Q: What does HSE06 ΔSCF on r²SCAN+rVV10 geometries give for a Cl atom (bonded to Ti, and to Hf of the surface) of intact adsorbed TiCl4 on OH-terminated amorphous HfO2 (6.7 OH nm⁻²) (coverage = 0.84/nm2) (remark: its lab check passed, but had no case like this; one small patch, and a learned potential made the glass; a bond of the surface opens)?
A: The chlorine 2p3/2 ionisation energy referred to the adsorbate-free surface's vacuum level after calibration against a single measured line is 203.23 eV.

Task: estimate the optB88-vdW on rev-vdW-DF2 geometries result for an ordered monolayer of the amine C6H7N (R-NH2 → RNH2*, R = phenyl) on unmodified cobalt (0001) (3.17 molecules/nm², 1 per cell) (remark: not checked against measurements; uncertain by about 0.2 μB).
Answer: spin moment of the ferromagnetic slab after coating minus that before -0.2 μB per molecule

Q: What does transition-state theory on r²SCAN+rVV10 give for the reaction O-MoCl4* + HCOOH → O-MoCl3(O2CH)* + HCl (co-reactant's ligand exchange; following O-H* + MoCl5 → O-MoCl4* + HCl; the grafted Mo is bonded to one O of the surface) on α-cristobalite SiO2(101) with single silanols (one OH per surface Si) at 4.9 per nm² (cell cross-section 1.63 nm² parallel to the surface) (remark: this method missed its lab check on barriers; a lower path may exist)?
A: The log10 of the gas-surface reaction rate in s⁻¹ per free site at a reactant gas pressure of 1 Torr and 100 °C is 2.3, the log10 of the gas-surface reaction rate in s⁻¹ per free site at a reactant gas pressure of 1 Torr and 200 °C is 2.1, the log10 of the gas-surface reaction rate in s⁻¹ per free site at a reactant gas pressure of 1 Torr and 300 °C is 2.0, the log10 of the gas-surface reaction rate in s⁻¹ per free site at a reactant gas pressure of 1 Torr and 400 °C is 1.9, the log10 of the rate constant in s⁻¹ from the adsorbed state at 100 °C is 2.8 and the log10 of the rate constant in s⁻¹ from the adsorbed state at 200 °C is 5.0.

Task: estimate the ωB97X-D3(BJ) result for the gas-phase protolysis RhCp(CO)2 + HCl → RhCl(CO)2 + CpH.
Answer: Rh-Cl bond length in the first product (bond formed by the reaction) 2.24 Å, BO_Mayer(Rh–Cl) of the new bond in product 1 0.84, Hirshfeld charge q(Rh) in the first product 0.27 e, length of the new hydrogen–carbon bond in the second reaction product 1.11 Å and Mayer bond order (MBO) of the newly formed H–C bond in the second product 0.92

Task: estimate the ωB97M-V//ωB97X-D3(BJ) result for dissociative ionization of gaseous LaCl2(SH) into LaCl(SH) + Cl⁺ + 2 e⁻ by electron impact (remark: not checked against measurements).
Answer: thermodynamic threshold energy at 0 K 18.42 eV

Task: estimate the LAK on r²SCAN geometries result for an O vacancy holding one H (charge 0; as H on metal; the missing O was bonded to 3 In and 1 Zn; nearest metals In at 1.8 Å, Zn at 2.1 Å, In at 2.2 Å, In at 2.4 Å and Ga at 3.3 Å) in a-InGaZnO (In:Ga:Zn = 2:1:1) (remark: not checked against measurements; a learned potential made the glass; it may ionize in a larger cell; this form is never the stable one in HSE06).
Answer: root-mean-square width of the entire electron spin resonance spectrum arising from indium, gallium and hydrogen hyperfine interactions 258.8 mT, RMS field spread σB of the whole In, Ga and H EPR hyperfine pattern about its center of gravity (largest single-nucleus contribution excluded) 172.9 mT and spin delocalization (participation ratio, fraction of the ~170-atom cell) 0.051

Q: What does DFT-r2SCAN give for interstitial H at the Σ3 (111)[1-10] symmetric tilt grain boundary in CsCl-type RuAl (most stable site, one solute atom per 0.62 nm²)?
A: The shortest H–Ru interatomic distance involving the solute is 1.68 Å, the shortest H–Al interatomic distance involving the solute is 1.90 Å, the Bader charge of the hydrogen solute is -0.52 e and the hydrogen solute atomic volume from Voronoi analysis is 7.8 Å^3.

Q: What does r²SCAN-D4//ωB97X-D3(BJ) give for the gas-phase dissociative ionization e⁻ + Ti(CH2SiMe3)Cl3 → TiCl3⁺ + CH2SiMe3 + 2 e⁻ (remark: not checked against measurements)?
A: The thermodynamic threshold energy at 0 K is 11.13 eV.

Q: What does rev-vdW-DF2 give for the dissociation of adsorbed MoO(OH)F2 into adsorbed MoO2F2 and H on Mo(110) (remark: this method puts whole depositions too far uphill)?
A: The ΔrE for separately adsorbed species is -1.00 eV.

Task: estimate the harmonic transition-state theory on RPBE//rev-vdW-DF2 result for the splitting of adsorbed CN into adsorbed carbon and nitrogen atoms on the (111) surface of rhodium already carrying 6.0 nitrogen atoms per square nanometer (1.01 nm² of surface per periodic cell) (remark: the layer rearranges into a lower form than its reference; the layer has a lower arrangement that the search missed).
Answer: 300 °C reverse rate constant per site at unit coverages, log10(k/s⁻¹) -0.1

Q: What does RPBE give for the Si vacancy on Si-terminated CuAl2-type Ta2Si(211) (ideal cut) (remark: not checked against measurements; its lowest form is Ta vacancy plus Ta on Si's site; another, rearranged cut of this plane is lower; this ideal face wouldn't be stable in equilibrium)?
A: The E_f^eff at 300 °C (relative to stoichiometric bulk) is 1.18 eV.

Q: What does HSE06 ΔSCF on r²SCAN+rVV10 geometries give for a surface O atom (bonded to H and Zn, and to Sn of the adsorbate; donating an H bond to O; 0.5 Å above the adsorbate-free surface's top heavy atom) beside the adsorbed product of the step O-H* + Sn(NMe2)4 → O-Sn(NMe2)3* + HNMe2 on hydroxylated wurtzite ZnO(0001) (5.6 bridging OH/nm²) (coverage = 0.92/nm2) (remark: its lab check passed, but had no case like this; the slab has an unscreened polarization field; the slab's own field lowers the top's lines by roughly 0.2 eV against the substrate's; the product may have lower forms)?
A: The oxygen 1s ionisation energy referred to the adsorbate-free surface's vacuum level after calibration against a single measured line is 534.45 eV and the O 1s BE shift from the substrate signal is 1.34 eV.

Q: What does binary-encounter-Bethe (BEB) theory on Hartree-Fock orbitals with an ωB97M-V threshold give for gaseous TeH(SiH3) (name: hydrido(silyl)tellurium) (remark: not checked against measurements)?
A: The total electron ionization cross section at 10 eV is 0.416 Å², the total electron ionization cross section at 12 eV is 1.23 Å², the total electron ionization cross section at 15 eV is 2.89 Å², the total electron ionization cross section at 20 eV is 5.51 Å², the total electron ionization cross section at 30 eV is 8.58 Å² and the total electron ionization cross section at 50 eV is 10.2 Å².

Q: What does harmonic transition-state theory on rev-vdW-DF2 give for the reaction AlH(hfac)* → Al(hfac)* + H* on Ru(0001) (hfac: hexafluoroacetylacetonate) (remark: this method missed its lab check on barriers)?
A: The log10(k1/s⁻¹), forward step, T = 200 °C is 12.8, the log10(k1/s⁻¹), forward step, T = 300 °C is 12.8, the log10(k1/s⁻¹), forward step, T = 400 °C is 12.9 and the 300 °C reverse rate constant per site at unit coverages, log10(k/s⁻¹) is 10.6.

Task: estimate the r²SCAN ΔSCF result for the O atom (of those within 4 Å) whose 1s level changes most at interstitial H (charge -1) in amorphous In-Ga-Zn oxide (In:Ga:Zn = 10:1:1) (remark: not checked against measurements; a learned potential made the glass; without the cell's charged background, about 0.2 eV higher per unit of positive charge; some sites include a lasting rearrangement of the glass; most sites probably have a lower form).
Answer: ΔEB(O 1s) relative to the O average in the defect-free film (mean of 15 sites) -0.12 eV, O 1s core-level binding energy shift relative to the O average in the defect-free film (minimum over 15 sites) -0.83 eV, O 1s BE shift vs. the defect-free film's O mean (highest of 15 sites) 0.77 eV, site-averaged O 1s CLS in 3-fold indium coordination (6 sites, site BE minus mean O BE in the defect-free film) -0.54 eV, O 1s core-level shift (CLS) from the mean O 1s binding energy of the defect-free film, averaged over the 4 sites with 3 In and 1 Ga nearest neighbours 0.21 eV and site-averaged O 1s CLS in 4-fold indium coordination (3 sites, site BE minus mean O BE in the defect-free film) 0.22 eV

Q: What does ωB97M-V//ωB97X-D3(BJ) give for the CHF2CF2 + F⁺ dissociation channel of isolated C2HF5⁺ (parent molecule: pentafluoroethane) (remark: not checked against measurements)?
A: The ΔE of dissociation at 0 K is 10.95 eV.

Q: What does RPBE give for Cl at the coincidence interface of Rh(111) with TiN(001) (one solute atom per 1.00 nm², matched at 16:11 surface cells, rotated by 4.3°, TiN strained by 2.4% and -0.8%) (remark: not checked against measurements; an idealized interface, with no sites tried inside the TiN)?
A: The minimum segregation energy over all sites, relative to a substitutional site in bulk Rh (negative if bound) is -1.63 eV.

Q: What does DFT-r2SCAN give for an In atom (bonded to 6 O; 2.97 Å from the defect) at interstitial H (charge -1; as H on metal; nearest metals Ga at 1.6 Å, Zn at 2.4 Å, Zn at 2.4 Å, Zn at 2.8 Å and In at 3.0 Å) in InGaZnO4 in a low-density amorphous state at 5.24 g/cm³ (remark: such values missed their lab check, which had only other elements; a learned potential made the glass; usually not the lowest form at this charge)?
A: The indium-115 quadrupolar coupling C_Q is -156 MHz and the quadrupole asymmetry parameter η is 0.68.

Task: estimate the PBEsol (partly with r²SCAN force constants) + T-matrix and Boltzmann transport result for an interstitial fluorine atom in BN (boron nitride) [F-43m] (charge state +1, free-carrier scattering neglected, defect concentration 1 × 10²⁰ cm⁻³) (remark: the same calculation in r2SCAN missed its lab check on dopants that give free carriers; the defect's scattering is probably a little low; from a small supercell, whose images affect the defect strongly).
Answer: lattice thermal conductivity at 300 K with defect scattering from force-constant changes only (defect mass neglected) 512 W/mK

Q: What does DFT-r2SCAN give for substitutional N at the O site in a-InGaZnO with In:Ga:Zn = 2:3:1 (at an O site originally bonded to Ga at 1.86 Å, In at 2.05 Å, Ga at 2.23 Å, Fermi level at the conduction band minimum, against ½N2 and ½O2) (remark: a learned potential made the glass; not checked against measurements, and a related check on crystals missed; a single hole may be bound too weakly; one site in one model; may include the glass's own relaxation)?
A: The E_form, charge state 0 is 4.45 eV.

Task: estimate the PBEsol ΔSCF on r²SCAN geometries result for a Hf atom (bonded to 5 O at 2.05 to 2.17 Å and 1 W at 3.32 Å; 2.7 Å into the amorphous HfO2 from the electrode's outer plane) in a stack of HfO2 (amorphous) between the (110) faces of two tungsten electrodes (remark: atoms' shifts narrowly missed their lab check; one small model of the interface; the stack has a lower, rebuilt form; a final state screened by an electron from the metal, up to 1 eV under the poorly screened one; the oxide's binding energies are probably too high).
Answer: Hf 4f XPS binding energy difference (solid vs. Fermi level minus gas-phase HfF4 vs. vacuum level) -8.95 eV

Task: estimate the CCSD(T)//ωB97X-D3(BJ) result for the gas-phase ion-pair formation e⁻ + CF3CH2 → CF3CH⁺ (rearranged) + H⁻ + e⁻ (parent molecule: 2,2,2-trifluoroethyl radical) (remark: not checked against measurements).
Answer: thermodynamic threshold energy at 0 K 11.86 eV

Q: What does PBE0-D3(BJ) give for the gas-phase reaction WOF4(PH3) → WOF4 + PH3 (remark: this method missed its lab check)?
A: The bond dissociation enthalpy at 298 K is 44.3 kJ/mol and the reaction entropy change at 298 K, 1 bar is 119 J/(mol K).

Task: estimate the transition-state theory on optB88-vdW//r²SCAN+rVV10 result for the reaction N-H* + MoCl5 → N-MoCl4* + HCl at a full inhibitor layer of octylphosphonic acid (bound by OctPO3H2 + NH2* → PC8H18O3* + NH3; 4.3 per nm²) on amorphous Si3N4 film surface with NH2 and NH site densities of 4.3 and 4.3 nm⁻², respectively (A = 1.16 nm², P = 10 Pa) (remark: not checked against measurements; from a constrained structure, not a true saddle; its edge-sharing tetrahedra may be unusually reactive; one patch of a glass that a learned potential made; other bonds change too; the slab has a lower form; with estimated vibrations).
Answer: log10 of the first-order rate constant for reaction of the adsorbed species, in s⁻¹, at 400 °C -27.5

Q: What does DFT-PBEsol give for Mo cluster with 6 atoms on Cu(100) (best structure from the search, no reaction with the substrate) (remark: the same calculation in r2SCAN+rVV10 missed its lab check; rests on an intact structure that is metastable against reacting with the surface)?
A: The detachment energy of one atom to an isolated adatom is 3.25 eV.

Task: estimate the DFT-HSE06 result for Sr7Au3 [P63mc] (r2SCAN structure).
Answer: a-axis ρ₀λ figure of merit in the constant-mean-free-path approximation 39.8 ×10⁻¹⁶ Ω m², ρ₀λ product along c (constant mean free path approximation) 34.1 ×10⁻¹⁶ Ω m² and ratio λ/⟨σ⟩ of mean free path to direction-averaged conductivity (constant λ) 37.7 ×10⁻¹⁶ Ω m²

Task: estimate the DD-PBE0 on r²SCAN geometries result for amorphous HfO2 with one added Cu atom (EF = (E_VBM + E_CBM)/2) (remark: not checked against measurements; a learned potential made the glass).
Answer: charge state with the lowest formation energy 1 e

Task: estimate the optB88-vdW//rev-vdW-DF2 result for I abstraction from SiI3N(C(CH3)(NCH3))(CH3)* by the Si-terminated IrSi(011) surface (lattice constants b < a < c) to give SiI2N(C(CH3)(NCH3))(CH3)* and I* (remark: not checked against measurements; a lower, chelated state may have been missed).
Answer: ΔrE for separately adsorbed species -2.27 eV

Q: What does r²SCAN+rVV10 give for bare anatase TiO2(101) after bromine-for-oxygen substitution (1.7 O nm⁻² replaced, Br:O exchange ratio 2:1) (simulation cell with a 1.16 nm² cross-section parallel to the surface)?
A: The vacuum level shift relative to the unmodified surface, referenced to the electrostatic potential deep in the slab is 0.75 eV.

Task: estimate the binary-encounter-Bethe (BEB) theory on Hartree-Fock orbitals with an ωB97M-V threshold result for gaseous Ir(acac)(CO) (name: (acetylacetonato)(carbonyl)iridium) (remark: not checked against measurements; Hartree-Fock's electronic state may differ from DFT's).
Answer: total electron ionization cross section at 8 eV 0.0947 Å², total electron ionization cross section at 10 eV 0.647 Å², total electron ionization cross section at 12 eV 1.75 Å², total electron ionization cross section at 15 eV 3.54 Å², total electron ionization cross section at 20 eV 7.61 Å² and total electron ionization cross section at 30 eV 14.4 Å²

Q: What does DFT-r2SCAN give for an O atom (neighbours Zn at 1.90 Å (which has 3 O), Ga at 2.02 Å (5 O), Ga at 2.13 Å (5 O), In at 2.19 Å (6 O); 3.63 Å from the defect) at interstitial H (charge -1; as H on metal; nearest metals Ga at 1.6 Å, Ga at 2.4 Å, Zn at 2.4 Å, Ga at 2.8 Å and Zn at 2.9 Å) in a-InGaZnO (In:Ga:Zn = 1:3:2) (remark: not checked against measurements; a learned potential made the glass; usually not the lowest form at this charge; includes a lasting rearrangement of the glass; without the cell's charged background, about 0.2 eV higher per unit of positive charge; with the core hole its sign may differ)?
A: The initial-state O 1s core-level binding energy shift relative to the O average in the defect-free film is 0.24 eV and the initial-state oxygen 1s core-electron binding energy minus that of the same atom without the defect is 0.88 eV.

Q: What does DFT-r2SCAN give for V_O with 2 added H near the a-HfO2/a-In2O3 interface (within non-crystalline In2O3, 0.6 Å from interface no. 1) (remark: one site in one model; a lower structure may be missing; the passivant doesn't stay bonded at the defect; binding against interstitial H probably comes from the glass's unlike sites, not an attraction; includes a wider rearrangement of the stack; not checked against measurements)?
A: The binding energy (positive if bound) relative to 2 separate atoms of interstitial H 4.9 Å into the amorphous In2O3, Fermi level at mid-gap of amorphous In2O3 is 0.34 eV.